Simulation summary

[PET-MAD-S 1.6 (machine-learned potential)] Ti3MoSi2 (P4/mmm) (remark: without LO-TO splitting): highest phonon wavenumber at q = 0 (without LO–TO splitting) = 330 cm-1
[HSE] Y2RhSi2 (P4/mbm): cell volume per atom = 19 Å^3/atom
[GGA-PBEsol] A15 V3As (Pm-3n): cell volume per atom = 13 Å^3/atom
[PET-MAD-S 1.6 (machine-learned potential)] LaLu3Se4F4 (Imm2): cell volume per atom = 22 Å^3/atom
[r²SCAN] Au3Sn6BiSb2 (C2/m), [001] axis strained uniaxially by -0.75%: DOS near E_F (about ±0.4 eV) = 0.433 states/eV per atom
[GGA-PBEsol] SrSc2HfO6 (P-3m1): G_Hill = 50.73 GPa, Hill-averaged Young's modulus = 137.0 GPa, elastic tensor component C11 = 212.3 GPa, elastic tensor component C12 = 110.4 GPa, elastic tensor component C13 = 119.3 GPa
[SevenNet-0 (machine-learned potential)] BaIrAs2 (R-3m) (remark: doubtful: it relaxed to a cell whose proportions differ from the given one's by over 8%; without LO-TO splitting): highest phonon wavenumber at q = 0 (without LO–TO splitting) = 173 cm-1
[r²SCAN] CsRbCaCl4 (I4mm), +1.2% equibiaxial strain in (001) (remark: without LO-TO splitting): highest phonon wavenumber at q = 0 (without LO–TO splitting) = 269 cm-1
[DFT-LDA] ZrGa2Ge (P4/mmm): cell volume per atom = 17 Å^3/atom
[DSH] Ca3AsFBr2 (P4/mmm): computed energy gap = 3.6 eV
[RS-DDH] HfZr2C3 (P3m1), +0.8% equibiaxial strain in (0001): computed min. direct gap = 0.736 eV
[HSE] Cs2LiBiBr6 (Fm-3m): cell volume per atom = 36 Å^3/atom
[HSE06+D3(BJ)] VF2Cl2 (P2/c): computed energy gap = 2.3 eV
[GGA-PBEsol] Hf3Bi (Pm-3n): computed energy gap = 0.0 eV
[B3LYP] CsAlSe3 (Cc), +1.6% biaxial strain in the (001) plane, other dimensions held: wavenumber of the lowest-lying optical phonon at the Brillouin zone centre (negative if imaginary) = 15.14 cm-1
[r2SCAN+D3(BJ)-ATM] SrGa4O7 (C2/c) (remark: without LO-TO splitting): highest phonon wavenumber at q = 0 (without LO–TO splitting) = 833 cm-1
[HSE] LaZnAl (Imm2), +1% equibiaxial strain in (001): cell volume per atom = 24 Å^3/atom
[r²SCAN] KMoCl6 (R-3) (remark: without LO-TO splitting): highest phonon wavenumber at q = 0 (without LO–TO splitting) = 361 cm-1
[r²SCAN] Cd4SSeTe2 (R3m), +1% biaxial (0001) strain at constant perpendicular cell length (remark: without LO-TO splitting): highest phonon wavenumber at q = 0 (without LO–TO splitting) = 262 cm-1
[GGA-PBEsol] LaYAgZn (P4mm): DOS near E_F (about ±0.2 eV) = 0.978 states/eV per atom, average electron speed at the Fermi level = 2.739 10⁵ m/s, G_Hill = 24.03 GPa, Hill-averaged Young's modulus = 63.90 GPa, elastic tensor component C11 = 81.27 GPa, elastic tensor component C12 = 51.45 GPa
[Stillinger-Weber (force field)] Cd4Zn2SeS3Te2 (C2): cell volume per atom = 26 Å^3/atom
[vdW-DF-cx] CaZnW2O8 (I-4) (remark: doubtful): hole eff. mass (directional harmonic avg.) = 2.015 m₀
[LAK] MgY2Ag (P4mm): ΔH_f = -0.1 eV per atom
[r2SCAN+rVV10] PbBr3 (C2/m), [100], [010] shear strain component = +2.25%: average nearest-neighbor distance = 2.861 angstrom, minimum first-shell coordination distance d_min of Pb = 2.979 angstrom, distance from lead to the furthest atom in its first coordination sphere = 3.222 angstrom
[DFT-LDA] Ge3Si4 (R3m): computed energy gap = 0.4 eV
[PET-MAD-S 1.6 (machine-learned potential)] Co3Si (P63/mmc), ε = +2.4% along [0001], all other strain components zero: E_strained − E_unstrained = 7.985 meV atom⁻¹, stress along the uniaxial loading direction (positive for tension) = 10.33 GPa
[HSE06+D3(BJ)] ErHAt2 (P63/mmc) (remark: doubtful): computed energy gap = 2.5 eV
[HSE] Sr2SeH2 (I4/mmm): computed energy gap = 3.1 eV
[r²SCAN] Sc5AlN6 (P2/m): bulk modulus K = 218 GPa
[HSE] Pd3In2 (I4/mmm), same cell size and shape as Pd3Al2: computed energy gap = 0.0 eV
[r2SCAN+rVV10] Mg3Pb2HgS6 (P3m1) (remark: doubtful): hole eff. mass (directional harmonic avg.) = 0.975 m₀
[PBEsol+SOC] MnCuZn6 (P4/mmm): DOS near E_F (about ±0.2 eV) = 0.327 states/eV per atom, largest atomic spin magnetic moment = 3.052 Bohr magnetons, highest atom-resolved orbital moment m_L in absolute value = 0.013 Bohr magnetons